1. the reaction cyclo[CCHCHCHCHCH]* → cyclo[CCCHCHCHCH]* + H* on Ru/Si-terminated CsCl-type RuSi(110): rev-vdW-DF2 (remark: not checked against measurements) reaction energy at infinite separation of the adsorbed species 0.55 eV